Computed values

Calculations on MgZn<sub>3</sub>S<sub>2</sub>Se<sub>2</sub> [No. 156] with GGA-PBEsol yield a hole mass (harmonic mean over directions) of 0.331 m_e.